Within optB88-vdW//rev-vdW-DF2, HCO adsorbed on silicon-terminated Mo3Si(110) after deposition of 17.7 at./nm² of silicon (surface cell area 1.35 nm²) (remark: the same calculation in rev-vdW-DF2 missed its lab check on clean surfaces; the surface itself rearranges; the search may have missed a lower arrangement of the layer) is found to have a ΔEf (vs. CH4(g), H2O(g), H2(g)) of 1.18 eV and a change in adsorption energy relative to the clean surface (positive = weaker binding) of -0.26 eV.
P vacancy near the interface of coherently strained In0.5Ga0.5P on GaAs(001) (0.7 Å into the In0.5Ga0.5P from interface 1, at a site bonded to 3 Ga + 1 In, Fermi level at the VBM of GaAs, against black P) was studied in HISS (remark: one site in one model; not converged with the cell's size; not checked against measurements), where its ΔEf, charge state -1 equals 4.54 eV and its ΔEf, charge state -2 equals 6.07 eV.
interstitial H near the interface of amorphous HfO2 on monolayer WS2 (6.0 Å into the amorphous HfO2 from interface 1, bonded to 1 O at charge +1, bonded to 2 Hf at charge -1, Fermi level at the VBM of monolayer WS2, against H2 molecules) was studied in r2SCAN+rVV10 (remark: one site in one model; not checked against measurements), where its ΔEf, charge state 0 equals 2.10 eV and its ΔEf, charge state -1 equals 3.10 eV.
H_i near the a-Al2O3/a-SiO2 interface (3.0 Å from interface 1 in a-Al2O3, bonded to 1 O for q = +1 and to 2 Al for q = -1, EF at the VBM of a-Al2O3, relative to H2 molecules) was studied in HISS (remark: one site in one model; includes a wider rearrangement of the stack; the H stays a proton, with its electrons on the stack's own atoms; not checked against measurements), where its ΔEf, charge state 0 equals 1.65 eV.
Within rev-vdW-DF2, NH2NH on Rh(111) with 9.9 preadsorbed CO per nm² (surface cell area 1.01 nm²) (remark: this method missed its lab check on clean surfaces) is found to have a reaction energy of formation from gaseous NH3 and gaseous H2 of 0.51 eV and a change in adsorption energy relative to the clean surface (positive = weaker binding) of 0.06 eV.
AlH2(N(CH3)3) adsorbed on Al/Cu-terminated θ-CuAl2(101) was studied in optB88-vdW//rev-vdW-DF2 (remark: the same calculation in rev-vdW-DF2 missed its lab check), where its energy of formation from Al(s), CH4(g), NH3(g) and H2(g) equals 1.25 eV.
C_i near the SiO2/4H-SiC(0001) and (000-1) interfaces (structure model 3) (1.5 Å into the 4H-SiC from interface 1, the Si face, (0001), of 4H-SiC against SiO2, bonded to 2 C + 1 Si at charge +2, bonded to 1 C + 3 Si at charge -2, Fermi level at the VBM of 4H-SiC, against graphite) was studied in HISS (remark: one site in one model; the defect moves or rebonds away from this site; its depth differs with its charge; not checked against measurements), where its ΔEf, charge state +1 equals 3.08 eV.
Within r²SCAN, W on Si's site near the interface of SiO2 on Si(001) (model 3) (1.4 Å into the amorphous SiO2 from interface 2, at a site bonded to 4 O, Fermi level at the VBM of Si, against bcc W and Si) (remark: one site in one model; not checked against measurements) is found to have a ΔEf, charge state +1 of 4.88 eV and a ΔEf, charge state 0 of 4.83 eV.
Within RPBE//rev-vdW-DF2, adsorbed NH2NH on chd-precovered (1.3 nm⁻²) Ru(0001) (1.59 nm² cell, chd: 1,3-cyclohexadiene) (remark: the same calculation in rev-vdW-DF2 missed its lab check on clean surfaces; the search may have missed a lower arrangement of the layer) is found to have a reaction energy of formation from gaseous NH3 and gaseous H2 of 1.32 eV.
interstitial H in the near-interface region of a pseudomorphic In0.5Ga0.5As/InP(001) heterostructure (7.0 Å into the InP from interface 1, bonded to 1 P at charge +1, bonded to 1 In at charge -1, Fermi level at the VBM of In0.5Ga0.5As, against H2 molecules) was studied in HSE (remark: one site in one model; its depth differs with its charge; not checked against measurements), where its ΔEf, charge state +1 equals 0.58 eV and its ΔEf, charge state -1 equals 2.25 eV.
Within rev-vdW-DF2, adsorbed cyclo[C(CH2CH3)CH2CH2CHCH] on the Al-terminated NiAl(100) surface (remark: this method missed its lab check) is found to have a reaction energy of formation from gaseous CH4 and gaseous H2 of 4.32 eV.
Within RPBE//rev-vdW-DF2, atomic H adsorbed on Mo(321) precovered with 14.4 NH per nm² (1.11 nm² cell) (remark: the same calculation in rev-vdW-DF2 missed its lab check on clean surfaces; the search may have missed a lower arrangement of the layer) is found to have a reaction energy of formation from gaseous H2 of -0.63 eV and a change in adsorption energy relative to the clean surface (positive = weaker binding) of 0.06 eV.
SiH2I adsorbed on Si-terminated CoSi2(111) precovered with 3.4 ethylcyclopentadienyl (EtCp) per nm² (surface cell area 1.49 nm²) was studied in r2SCAN+rVV10//rev-vdW-DF2 (remark: the same calculation in rev-vdW-DF2 missed its lab check on clean surfaces; the layer rearranges into a higher form than its reference, and a lower one may exist; the layer has a lower arrangement that the search missed), where its ΔEf (vs. SiH4(g), HI(g), H2(g)) equals -1.51 eV.
Within RPBE//rev-vdW-DF2, CCO on the Al/Ru-terminated (110) surface of RuAl (remark: the same calculation in rev-vdW-DF2 missed its lab check) is found to have a ΔEf (vs. CH4(g), H2O(g), H2(g)) of 3.49 eV.
interstitial hydrogen near the interfaces of a Hf0.5Zr0.5O2/SiO2 bilayer dielectric on Si(001) (0.7 Å into the amorphous SiO2 from interface 2, the first interface of SiO2 with Hf0.5Zr0.5O2, bonded to 1 O at charge +1, bonded to 1 Si at charge -1, Fermi level at the VBM of Si, against H2 molecules) was studied in HISS (remark: one site in one model; not checked against measurements), where its ΔEf, charge state +1 equals -0.64 eV.
Within RPBE//rev-vdW-DF2, HCOO on Ir(211) with 9.1 preadsorbed CO per nm² (surface cell area 1.09 nm²) (remark: the same calculation in rev-vdW-DF2 missed its lab check on clean surfaces) is found to have a ΔEf (vs. H2O(g), CH4(g), H2(g)) of 2.71 eV and a change in adsorption energy relative to the clean surface (positive = weaker binding) of 1.53 eV.